DFT results

amorphous InGaZnO4, O atom (bonded to 3 In; 2.87 Å from the defect) at interstitial H (charge -1; as H on metal; nearest metals Zn at 1.6 Å, In at 2.0 Å, Zn at 2.5 Å, Zn at 2.5 Å and Ga at 3.0 Å); HSE06 on r2SCAN geometries (remark: such values missed their lab check; a learned potential made the glass; usually not the lowest form at this charge); quadrupole coupling C_Q of ¹⁷O: 3.67 MHz
amorphous InGaZnO_x (In/Ga/Zn molar ratio 2/1/1), O atom (bonded to 1 In and 3 Ga; 3.06 Å from the defect) at an O vacancy (charge 0; the missing O was bonded to 2 Ga and 1 Zn; nearest metals Zn at 1.5 Å, Ga at 1.6 Å, Ga at 2.3 Å, Ga at 2.5 Å and Ga at 3.4 Å); HSE06 on r2SCAN geometries (remark: such values missed their lab check; a learned potential made the glass); quadrupole coupling C_Q of ¹⁷O: -1.86 MHz